Calculated properties

RPBE//r²SCAN+rVV10 predicts that the reaction H2O → OH* + H* (dissociative adsorption) on bare wurtzite ZnO(10-10) (in-plane supercell area of 1.34 nm²) (remark: not checked against measurements) has an adsorption energy prior to reaction (negative values indicate binding) of -0.73 eV and a relative energy of the product (non-interacting reactants taken as zero) of -0.85 eV. HSE06-D3(BJ)//r²SCAN+rVV10 with a CCSD(T) cluster correction gives the etch step (*CH2)SiF3 + HCl(g) → *CH3 + SiClF3(g) (HCl breaking the last Si-C back bond) on α-cristobalite SiO2(101) with 4.9 single silanols per nm² (1.63 nm² cell) (remark: not checked against measurements) a pre-reaction adsorption energy (negative = favorable) of -0.45 eV, an energy of reaction for infinitely separated reactants and products of -0.48 eV, an adsorbed product complex energy with respect to the isolated reactants of -0.70 eV and an energy required to desorb the volatile reaction product of 0.22 eV. HSE06-D3(BJ)//r²SCAN+rVV10 with a ωB97M-V cluster correction predicts that the reaction SnCl4(g) + H* → SnCl3* + HCl(g) (exchange with a surface group; the two bonds swap partners) at a surface Sn atom next to Ge on H-terminated Ge(001)-(2×1) (A = 2.56 nm² per surface cell) (remark: not checked against measurements) has an adsorption energy prior to reaction, negative for binding of -0.59 eV, an E_rxn (separated products vs. separated reactants) of -0.80 eV, a product-complex energy relative to the separated reactants (products adsorbed, not yet desorbed) of -1.00 eV and an energy needed to release the adsorbed product into the gas phase of 0.20 eV. r²SCAN+rVV10 predicts that the ligand transfer F* + Si(CH3)3(NMe2) → NMe2* + SiF(CH3)3, which hands NMe2 to a top Al atom (originally bonded to 2 O and 2 F) on amorphous Al2O3 (7.2 F nm⁻²) (surface area of 1.11 nm² per cell) (remark: not checked against measurements; one patch of a glass that a learned potential made; the surface is metastable, as it has a lower form) has a pre-reaction adsorption energy, negative for a bound state of -1.30 eV, a reaction energy at infinite separation of both reactants and products of -0.11 eV, a final-state energy before desorption, relative to the separated reactants of -0.50 eV and an energy of the desorbed gaseous product relative to its adsorbed state of 0.39 eV. rev-vdW-DF2//r²SCAN+rVV10 gives the reaction Ga-N-H* + TiCl4 → Ga-N-TiCl3* + HCl (next cycle's ligand exchange; following N-H* + GaMe3 → N-GaMe2* + CH4 and then N-GaMe2* + NH3 → N-GaMe(NH2)* + CH4 and then N-GaMe(NH2)* + NH3 → N-Ga(NH2)2* + CH4; the grafted Ga is bonded to one N and one NH2 of the surface) on β-Si3N4(0001) with 6.0 NH2 and 6.0 NH per nm² (1.50 nm² cell) (remark: not checked against measurements) an adsorption energy prior to reaction (negative values indicate binding) of -1.84 eV, an energy of reaction ΔE_r (reactants and products both separated) of -0.09 eV, an E_rxn at the preferred site among those considered (non-interacting reactants to non-interacting products) of -0.61 eV, a reaction energy ΔE from non-interacting reactants to adsorbed products, desorption not included of -1.12 eV and an energy change on desorption of the product molecule (adsorbed → gas) of 1.03 eV. HSE06-D3(BJ)//r²SCAN+rVV10 predicts that the reaction N2H4(g) → N2H3* + H* (dissociative adsorption; N2H3 goes to the Al atom and H to the N atom) at two bonded surface atoms (bare Al and bare N) on clean AlN(11-20) (1.07 nm² cell) (remark: not checked against measurements) has an adsorption energy prior to reaction (negative values indicate binding) of -2.49 eV, a relative energy of the product (non-interacting reactants taken as zero) of -2.02 eV and a ΔE from the isolated reactants to the product at the lowest-energy site found of -2.46 eV. HSE06-D3(BJ)//r²SCAN+rVV10 predicts that the reaction OH* + EtOH → OEt* + H2O (surface group's replacement) on hydroxylated (001) surface of anatase TiO2, bearing 4.7 terminal OH groups per square nanometre (A = 1.28 nm² per surface cell) (remark: not checked against measurements) has an adsorption energy prior to reaction, negative for binding of -0.84 eV, an E_rxn (separated products vs. separated reactants) of -0.26 eV, a product-complex energy relative to the separated reactants (products adsorbed, not yet desorbed) of -0.46 eV and an energy needed to release the adsorbed product into the gas phase of 0.21 eV. RPBE//r²SCAN+rVV10 gives the reaction H2O(g) → OH* + H* (dissociative adsorption; OH goes to the Ga atom and H to the As atom) at two bonded surface atoms (bare Ga and bare As) on clean GaAs(110) (1.35 nm² cell) (remark: not checked against measurements) an adsorption energy prior to reaction, negative for binding of -0.41 eV, an energy change on going from the separated reactants to the product of 0.47 eV and a reaction energy relative to the separated reactants, product at the best site found of 0.00 eV.